Computed values

## BaPdPbSi2 [I4mm], constrained to the BaPdGeSi2 lattice
PBEsol results
lowest q = 0 optical phonon frequency ν_opt (minus sign if imaginary): 59.64 cm⁻¹

## W2IrRh [P4/mmm]
r²SCAN results
resistivity ρ at 300 K: 8.1 micro-ohm cm

## LaZnAl [Imm2], +2% biaxial strain in the (001) plane, other dimensions held
HSE06 results
electronic DOS in a window of about ±0.2 eV centered on the Fermi energy: 0.342 states/eV per atom
elastic strain energy: 8.218 meV/atom
mean in-plane stress (negative in compression): 2.721 GPa

## TiPtRhZn [I-4m2]
PBEsol results
formation energy per atom: -0.82 eV per atom

## V4As2CN [P-3m1]
N12 results
calculated electronic band gap: 0.00 eV

## BaMgSbF [P4/nmm]
PET-MAD-S 1.6+D3(BJ) (machine-learned potential) results
mean atomic volume: 25.4 Å3/atom

## TiMo2Ru [Immm]
PET-MAD-S 1.6 (machine-learned potential) results
remark: without LO-TO splitting
top zone-centre optical mode: 255 cm⁻¹

## AuAg3 [I4/mmm], biaxial ε∥ = -3%, (001) plane
PBEsol results
lowest q = 0 optical phonon frequency ν_opt (minus sign if imaginary): 94.16 cm⁻¹

## InGa2SbAs2 [Cm]
HSE06 results
CBM effective mass: 0.04 m0

## Al3B2P5 [R3m]
r²SCAN results
remark: doubtful: the k-mesh, or the interpolation on it, may be too coarse
lattice thermal conductivity in the c direction at 300 K: 25.61 W m⁻¹ K⁻¹

## LaBrI2 [Cmcm], +3% biaxial strain in the (010) plane
rVV10 results
lowest q = 0 optical phonon frequency ν_opt (minus sign if imaginary): 46.25 cm⁻¹

## TaW4 [R-3m], +2% (11-20) biaxial strain, out-of-plane dimension fixed
LDA results
calculated electronic band gap: 0.00 eV

## Ge3Bi2SeTe5 [R3m]
HSE06 results
calculated electronic band gap: 0.00 eV

## α-oxygen, at a pressure of 3 GPa
r2SCAN+D3(BJ) results
lowest q = 0 optical phonon frequency ν_opt (minus sign if imaginary): 189.7 cm⁻¹

## BeZnSe2 [I-42d]
HSE06 results
calculated electronic band gap: 3.62 eV

## LiYS2 [I41/amd], biaxial ε∥ = +0.8%, (001) plane
LDA results
elastic strain energy: 1.375 meV/atom
mean in-plane stress (negative in compression): 1.489 GPa